We ran HSE06-D3(BJ)//r2SCAN+rVV10 with a CCSD(T) cluster correction on the reaction O-H* + SiMeCl3 → O-SiMeCl2* + HCl (first ligand exchange) on α-cristobalite SiO2(101) with 4.9 single silanols per nm² (1.63 nm² cell) (remark: not checked against measurements) and found that its adsorption energy before reaction (negative if bound) is -0.57 eV, its reaction energy (from the separated reactants to the separated products) is -0.62 eV, its reaction energy (from the separated reactants to the adsorbed products, before desorption) is -1.08 eV and its desorption energy of the gaseous product is 0.46 eV.
When the reaction AsH2C(CH3)3(g) → AsHC(CH3)3* + H* (dissociative adsorption) at the two atoms of one dimer (bare Si and bare Si) on otherwise H-covered Si(001)-2×1 (2.36 nm² cell) is calculated with rev-vdW-DF2//r2SCAN+rVV10 (remark: not checked against measurements), the adsorption energy before reaction (negative if bound) is -1.13 eV and the reaction energy (from the separated reactants to the product) is -2.52 eV.